compound  space group  method  shear modulus of elasticity [GPa]  Young's modulus [GPa]
AlTa7N8  Fm-3m  r2SCAN meta-GGA  129  343
monoclinic CuCdGaS3  Cm, No. 8  r2SCAN+rVV10  27  72